First-principles data

According to r2SCAN on r2SCAN+rVV10 geometries, a Sb atom (in C2H6O2Sb; bonded to 2 O, and to O of the surface) of the adsorbed product of the step O-Sb(OEt)2* + H2O → O-Sb(OH)(OEt)* + EtOH (earlier: Sb(OEt)3 binds at O-H and loses OEt as EtOH) on (101) surface of α-cristobalite SiO₂ with a single-silanol density of 4.9 nm⁻² (adsorbate coverage of 0.61 per nm²) (remark: the product may have lower forms) has a ground-state QTAIM charge of Sb of 1.93 e.